Calculated properties

When the reaction O-H* + GeCl4 + H2O → O-GeCl3* + HCl + H2O (first ligand exchange) on α-cristobalite SiO₂(101) at a hydroxyl coverage of 4.9 nm⁻² (one OH per silanol Si) (1.63 nm² cell) is calculated with rev-vdW-DF2//r²SCAN+rVV10 (remark: r2SCAN+rVV10 missed its lab check on barriers; a higher saddle may lie on the way; a lower path may exist), the transition-state energy above the adsorbed reactants is 0.67 eV, the ETS relative to the separated reactants is -0.48 eV, the reverse barrier from an intermediate is 0.32 eV and the effective activation barrier E_eff (maximum height of any state above any preceding state, desorption included) is 1.30 eV.

When the ligand transfer F* + In(CH3)3 → CH3* + InF(CH3)2, which hands CH3 to a top Si atom (originally bonded to 3 N and 1 F) on F/NH-terminated β-Si₃N₄(0001) (6.0 F/nm², 6.0 NH/nm²) (1.50 nm² cell) is calculated with r²SCAN+rVV10 (remark: this method missed its lab check on barriers; a higher saddle may lie on the way), the ΔE‡ relative to the adsorbed state is 1.76 eV, the TS energy relative to separated reactants is 1.17 eV, the Ea,rev (from the adsorbed products) is 1.59 eV and the max_(i<j) (Ej − Ei) along the reaction path, including desorption is 1.76 eV.

When the reaction ZnEt* → Zn* + Et* (further dissociation; following ZnEt2 → ZnEt* + Et*; the grafted Zn is bonded to one Ge of the surface) on bare Ge(100), with buckled dimers (p(2×2)) (1.28 nm² cell) is calculated with RPBE//r²SCAN+rVV10 (remark: not checked against measurements), the energy barrier is 0.83 eV and the energy barrier of the reverse step is 0.97 eV.

We ran HSE06-D3(BJ)//r²SCAN+rVV10 with a CCSD(T) cluster correction on the etch step H2O2(g) → H2O (near the surface, with no covalent bond to it) + O (on the site's own Si and its neighbour Si), with the surface's Si-Si (the named bond) parted (the first reaction of H2O2 near the Si-Si chain bond of (*Si)(*SiH)Si(OH)2; once the site has reacted with 1 H2O) on H/Si(110) at a coverage of one H on every top-layer Si atom (1.25 nm² cell) (remark: r2SCAN+rVV10 missed its lab check on barriers; another bond may react more easily) and found that its intrinsic activation barrier (referenced to the adsorbed reactants) is 1.06 eV, its barrier height relative to the separated reactants is 0.54 eV and its Ea (reverse) is 6.29 eV.

We ran RPBE//r²SCAN+rVV10 on the ligand transfer F* + AlCl(CH3)2 → CH3* + AlFCl(CH3), which hands CH3 to a top Al atom (originally bonded to 3 O and 3 F; already with 2 CH3 in place of as many F) on fluorinated α-Al2O3(0001), with 15.3 F per nm² (1.37 nm² cell) (remark: r2SCAN+rVV10 missed its lab check on barriers; a higher saddle may lie on the way; a lower path may exist; a surface atom is also pulled from its site; other bonds change too) and found that its ΔE‡ relative to the adsorbed state is 0.14 eV, its TS energy relative to separated reactants is 0.35 eV, its reverse barrier from an intermediate is 1.22 eV and its max_(i<j) (Ej − Ei) along the reaction path, including desorption is 0.98 eV.